formula, symmetry, case, functional, remark, result
(100) monoclinic SnIn2Au6 surface, C2/m, 6.5-Å-thick slab, DFT-HSE06, -, work function 4.19 eV
tetragonal Zn3TiSc2, P4/mmm, -, PET-MAD-S 1.6 (machine-learned potential), without LO-TO splitting, highest zone-center phonon frequency 217 cm-1
monoclinic MnInAl2Zn2S8, C2/m, -, PET-OMat-S (machine-learned potential), -, shear modulus (Hill average) 36.10 GPa; Young's modulus (Hill average) 92.78 GPa; highest zone-centre vibration of the computed cell 384.5 cm⁻¹; energy of mixing from Zn2In3MnS8 and Zn2Al3MnS8 in the R-3m structure 13.65 meV/atom; Poisson's ratio (Hill average) 0.285; longitudinal speed of sound in a polycrystal 5.635 km/s
orthorhombic Zn8SSeTe6, Pmm2, "neutral Te(Zn) defect (next to 1 S, 1 Se and 2 Te), 32-atom supercell", DFT-r2SCAN, -, mean outward shift of the defect site's first shell of neighbours 0.259 Å; largest shift of a host atom 0.549 Å
(100) tetragonal Fe2GdB2 surface, I4/mmm, 3.6-Å-thick slab, HISS, doubtful: it includes the strain energy of another functional's geometry, surface energy 1.24 J/m2
monoclinic Ti2Hf2GeSi7, C2, "As(Ge) defect, site fraction 1/4", DFT-r2SCAN, -, lattice constant a 8.719 Å; lattice constant b 8.499 Å; lattice constant c 4.942 Å; mean distance from the doped site to its 14 nearest neighbours 2.924 Å; change in volume per atom -0.040 %
NbWGeSi3, P4mm, "neutral W-on-Nb antisite, 24-atom cell", DFT-HSE06, -, density of states within about 0.4 eV of the Fermi level 0.197 states/eV per atom
tetragonal AgLuFr2Br6, I4/mmm, "S(Br) defect, site fraction 1/18", DD-r2SCANH, -, calculated widest gap near the Fermi level 3.893 eV; calculated gap between filled and empty levels 0.000 eV; net spin moment of the cell 1 μB; largest spin moment on one atom 0.682 μB
(100) monoclinic B5P2AsSb2 surface, C2, 11.5-Å-thick slab, DFT-PBEsol, -, calculated smallest direct gap 0.391 eV
hexagonal CuY3GeS7, P6_3, "P(S) defect (site 3 of 3), site fraction 1/14", DFT-PBEsol, doubtful, net spin moment of the cell 0.327 μB; largest spin moment on one atom 0.070 μB
Ti2TaFe, P4/mmm, -, DFT-PBEsol, -, elastic constant C13 139.2 GPa; elastic constant C33 222.8 GPa; elastic constant C44 78.15 GPa; Poisson's ratio (Hill average) 0.335; longitudinal speed of sound in a polycrystal 5.334 km/s; transverse speed of sound in a polycrystal 2.658 km/s
trigonal Co3Ru2, P3m1, "Pd(Co) defect (site 4 of 6), dopant: Pd, 16.7%", DFT-PBEsol, -, lattice constant a 2.624 Å; lattice constant c 20.39 Å; mean distance from the doped site to its 12 nearest neighbours 2.621 Å; change in volume per atom 3.600 %